DFT results

vdW-DF3-opt1 run on Ba2CaSb2Sc (space group P-4m2) finished: formation energy referenced to the P4/nmm phases of BaCaSb and BaScSb = 46.87 meV/atom